{"compound": "Sc₂NbPt₉", "space_group": "P4/mmm", "system": "substitutional Er on the Sc site, 1 in 4", "method": "r2SCAN", "spin polarisation near the Fermi level [%]": -4.63, "net spin moment of the cell [μB]": 2.977, "largest spin moment on one atom [μB]": 2.932}
{"compound": "MnFe₂CoNi₂ (110) surface", "space_group": "P4mm", "system": "5.2 Å film", "method": "PBEsol", "remark": "doubtful", "spin polarisation near the Fermi level [%]": -33.98}
{"compound": "MnPt3", "space_group": "P63/mmc", "system": "(0001) surface, 6.7 Å film", "method": "r2SCAN", "remark": "doubtful", "spin polarisation near the Fermi level [%]": -16.84}
{"compound": "Ba₂Fe₂OSe₂F₂ (100) surface", "space_group": "I4/mmm", "system": "6.2 Å film", "method": "PBEsol", "remark": "doubtful", "spin polarisation near the Fermi level [%]": -73.55}